Simulation summary

CuBC4N4 (space group P-43m), -4.5% uniaxial strain along [001] by evGW0+BSE -> ground-state direct-exciton binding energy 1.545 eV, spectral position of the lowest-energy bright exciton 4.316 eV, real part of the complex refractive index at 589 nm with excitonic effects 1.812